Crystal  Space group  Case  Method  DOS near E<sub>F</sub> (about ±0.4 eV) [states/eV per atom]
InB<sub>4</sub>Sb<sub>5</sub>  Cm, no. 8  neutral Li in an interstitial position, 30-atom cell  GGA-PBEsol  0.203